{"compound": "Mg4Hg2Se2TeS3", "space_group": "No. 5", "method": "r²SCAN", "polycrystalline transverse sound velocity [km/s]": 1.881, "θ_D from the mean sound velocity [K]": 211.3}
{"compound": "Ba2YZrO6", "space_group": "No. 12", "system": "biaxially strained by +2.4% in the (001) plane, cell otherwise fixed", "method": "GAM", "density of states N(E) averaged over approximately E_F ± 0.2 eV [states/eV per atom]": 0.943, "strain energy [meV atom⁻¹]": 12.64, "direction-averaged in-plane stress σ_ip (positive for tension) [GPa]": 5.382}